First-principles data

ZnCdTe2 (space group P-4m2), Bi substituting for Cd, 12.5% Bi | DFT (LDA) (remark: doubtful) | M_tot per cell: 0.249 μB | maximum atom-resolved spin moment: 0.107 μB
rhombohedral YAlO3 (space group R-3c), point defect Ba_Y, 25% Ba substitution | DFT (PBEsol) | M_tot per cell: 0.986 μB | maximum atom-resolved spin moment: 0.144 μB
In2AlGaO6 (space group R3), neutral Ga vacancy, 40-atom cell | DFT (PBE) | M_tot per cell: 2.999 μB | maximum atom-resolved spin moment: 0.377 μB
orthorhombic Ta2O5 (space group Cmmm), neutral point defect V_Ta, cell size N_atoms = 28 | DFT (LDA) (remark: doubtful: the moment doesn't fit the electron count, so bands are partly filled on this k-mesh) | M_tot per cell: 1.892 μB | maximum atom-resolved spin moment: 0.967 μB